Calculated properties

Calculations on a Ga atom (with a share of the trapped electrons; neighbours O at 1.87, 1.90 and 1.94 Å; nearest metal Ga at 2.51 Å; 1.76 Å from the defect) at an O vacancy (charge 0; the missing O was bonded to 2 Ga and 1 Zn; nearest metals Ga at 1.6 Å, Ga at 1.8 Å, Zn at 2.5 Å, Zn at 3.0 Å and Zn at 3.4 Å) in gallium zinc oxide (amorphous, 1 Ga per 5 Zn) with LAK on r2SCAN geometries (remark: such values missed their lab check; a learned potential made the glass) yield a ⁷¹Ga quadrupole coupling C_Q (eQV_zz/h) of -14.7 MHz and an EFG asymmetry parameter η of 0.26.

With hybrid DFT (HSE06), we obtain for the complex formed by a Se substitutional and a Pt substitutional (SeSi–PtSi) in elemental silicon (Si) (charge +1, spin 1/2, about C1 symmetry, nucleus: Si with 4 Si at 2.35 to 2.36 Å, 5.93 Å from the atom with the most spin) (remark: sensitive to the k-mesh; the isotropic part lacks core polarization) a Fermi-contact hyperfine coupling a for silicon-29 of -28.0 MHz and a b(²⁹Si) (A∥ = a + 2b) of -4.59 MHz.

With r2SCAN on HSE06 geometries, we obtain for the complex formed by the H interstitial and a Ti atom occupying a Hf lattice site (H$_{i}$–Ti$_{Hf}$) in zircon-type hafnium(IV) silicate (charge 0, spin 1/2, about C1 symmetry, nucleus: O with 1 Si at 1.62 Å, 1 Hf at 2.11 Å and 1 Ti at 2.17 Å, 2.17 Å from the atom with the most spin) (remark: in a test radical the isotropic part was over 25% off the all-electron value) a ¹⁷O isotropic hyperfine coupling constant of 2.34 MHz and a ¹⁷O dipolar hyperfine coupling T (A∥ = a$_{iso}$ + 2T) of -0.84 MHz.

With ωB97X-D3(BJ), we obtain for the ligand-exchange pathway from SiH$_3$N(CH$_3$)$_2$ + SiF$_4$ to SiH$_2$FN(CH$_3$)$_2$ + SiHF$_3$ in the gas phase an activation entropy at 298 K and 1 bar relative to the separated reactants on the singlet surface of -163.6 J/(mol K) and a ΔE$_{ZPE}$ (singlet TS minus separated reactants) of 7.5 kJ/mol.